Computed values

non-crystalline SiO₂ with 4.1 surface OH groups per square nanometer, reaction [C4H10O3P]* + Ru(tmm)(CO)3 → [C4H10O3P]Ru(tmm)(CO)2* + CO (Ru(tmm)(CO)3 = tricarbonyl(trimethylenemethane)ruthenium) at a full inhibitor layer of butylphosphonic acid (bound by BuPO3H2 + OH* → PC4H10O3* + H2O; 3.4 per nm²), 1.45 nm² slab cell, gas phase at 10 Pa by transition-state theory on HSE06-D3(BJ)//r2SCAN+rVV10 (remark: not checked against measurements; an unconfirmed saddle; one patch of a glass that a learned potential made; the slab has a lower form; with estimated vibrations) → log10(net TOF / s⁻¹) at 150 °C, without competing reactions -17.0, log10(net TOF / s⁻¹) at 250 °C, without competing reactions -14.1, log10(net TOF / s⁻¹) at 350 °C, without competing reactions -12.1
amorphous Si₃N₄ with 4.3×10¹⁴ cm⁻² NH₂ and 4.3×10¹⁴ cm⁻² NH, reaction N-H* + Hf(NMe2)4 → N-Hf(NMe2)3* + HNMe2 (Hf(NMe2)4 = tetrakis(dimethylamido)hafnium), 1.16 nm² slab cell, gas phase at 10 Pa by transition-state theory on optB88-vdW//r2SCAN+rVV10 (remark: r2SCAN+rVV10 missed its lab check on sticking probabilities; crowded by its periodic images; includes a surface proton's move; its edge-sharing tetrahedra may be unusually reactive; one patch of a glass that a learned potential made; the adsorbed molecule has a nearly broken bond; the slab has a lower form) → log10(net TOF / s⁻¹) at 150 °C, without competing reactions 3.8, log10(net TOF / s⁻¹) at 250 °C, without competing reactions 2.1, log10(net TOF / s⁻¹) at 350 °C, without competing reactions 0.8, log10(net TOF / s⁻¹) at 450 °C, without competing reactions -0.2